H/Si(110) surface, H-covered everywhere but the reaction site, reaction I* + H* → HI(g) (recombinative desorption) at two bonded surface atoms (Ge-I and Ge-H), cell cross-section 1.25 nm² parallel to the surface
functional: RPBE//r2SCAN+rVV10
remark: not checked against measurements
energy of reaction to the separated products: 1.59 eV
reaction energy to the adsorbed products, before desorption: 1.71 eV
energy of desorption of the gaseous product: -0.12 eV

a Si dangling bond (backed by two N and one O) near the interface of Si4O5N2 on Si(001), 1.9 Å into the amorphous Si4O5N2 from interface 1, total charge 0, reaction: Si-H + H2O → Si-OH + H2
functional: RPBE + transition-state theory with a kT/h prefactor
remark: one path at one site in one model; not checked against measurements
log10(kf/s⁻¹) with zero-point energy correction at 125 °C: -9.8
log10(kf/s⁻¹) with zero-point energy correction at 400 °C: -0.3
zero-point-corrected log10 of the reverse reaction rate in s⁻¹ at 125 °C: -18.0
zero-point-corrected log10 of the reverse reaction rate in s⁻¹ at 400 °C: -5.2

isolated system of one neutral fluorine atom and one neutral chlorine atom, sign convention: + for a positive Cl end, state: lowest found
functional: scalar-relativistic r2SCAN
μ at 0.8 Å separation: -4.39 D
μ at 0.9 Å separation: -3.76 D
μ at 1 Å separation: -2.93 D
μ at 1.1 Å separation: -2.09 D
μ at 1.2 Å separation: -1.33 D
μ at 1.3 Å separation: -0.68 D

gaseous AlMe(SMe), name: (methanethiolato)(methyl)aluminium
functional: B2GP-PLYP-D3(BJ)//ωB97X-D3(BJ)
remark: not checked against measurements
ionisation energy (vertical): 7.26 eV
adiabatic ionization energy: 6.45 eV
vertical electron affinity EA_v: 0.93 eV
adiabatic electron affinity (EA_a): 1.32 eV
vertical detachment energy (VDE) of the anion: 1.61 eV

gaseous [NbCl5]2, name: niobium pentachloride dimer
functional: ωB97X-D3(BJ)
Hirshfeld charge per Nb atom: 0.69 e
min. signed Hirshfeld charge on one Cl atom: -0.16 e
maximum Hirshfeld atomic charge q_max(Cl): -0.11 e

clean RuAl(110), C atom (in CH3; bonded to 3 H, and to 2 Ru of the surface) of reacted SiMe3F (split into C2H6FSi (on Ru) and CH3 (on Ru)), adsorbed at a surface density of 1.00 × 10¹⁴ per cm²
functional: PBEsol ΔSCF on r2SCAN+rVV10 geometries
remark: its lab check passed, but had no case like this; other products may be lower
EB(C 1s) (EF = 0, calibrated to one experimental line): 284.00 eV

otherwise H-terminated Ge(001)-(2×1), reaction SiH3Cl(g) → SiH2Cl* + H* (dissociative adsorption) at the two atoms of one dimer (bare Ge and bare Ge), cell cross-section 2.56 nm² parallel to the surface
functional: r2SCAN+rVV10
zero-point energy correction to the activation energy from the adsorbed state: -0.06 eV
difference in zero-point energy between the transition state and the separated reactants: -0.03 eV
zero-point correction to E_ads before reaction: 0.02 eV
zero-point vibrational energy (ZPVE) correction to the reaction energy of the product relative to the separated reactants: 0.02 eV

hydroxylated (-111) surface of monoclinic HfO2 with 2.3 terminal and 2.3 bridging OH groups per nm², W atom (in F5W; bonded to 5 F, and to 2 O of the surface) of the adsorbed product of the step O-H* + WF6 → O-WF5* + HF, adsorbed at a surface density of 0.76 × 10¹⁴ per cm²
functional: r2SCAN on r2SCAN+rVV10 geometries
remark: the product may have lower forms; less sure, as electrons probably drifted into a level that the hole pulls down
final-state partial charge on W from Bader analysis, including the charge of the core hole: 3.04 e
increase in the adsorbate's Bader electron population with the core hole (an overestimate of the charge transfer): 0.67